First-principles data

formula, space group, theory, shear modulus [GPa], Young's modulus [GPa], Poisson ratio, density [g/cm³], hydrostatic bulk modulus [GPa], universal anisotropy index, observed
LaRhTe, P3m1, r2SCAN, 14.5, 41.4, 0.43, 8.31, 89.3, 27, -
CeMn4Al8, I4/mmm, r2SCAN, 77.9, 180, 0.16, 4.65, 86.9, 0.16, -
La5Au2Zn, I4/mcm, r2SCAN, 14.5, 38.9, 0.34, 8.13, 37.1, 0.80, -
SrMgZn, P4/nmm, r2SCAN, 15.8, 40.4, 0.28, 3.50, 30.1, 1.2, -
stoiberite (Cu5V2O10), -, r2SCAN, 35.9, 89.6, 0.25, 4.83, 53.4, 1.2, "density 5 g/cm³ (stoiberite, synthetic, specific gravity)"
AgIn4GaSe8, P-42m, r2SCAN+rVV10, 15.6, 40.5, 0.30, 5.44, 33.5, 0.88, -
ErO(OH), P21/m, r2SCAN, 66.3, 169, 0.28, 7.85, 126, 0.39, -
SrIrSi2, Cmcm, r2SCAN, 43.2, 114, 0.32, 7.10, 104, 0.31, -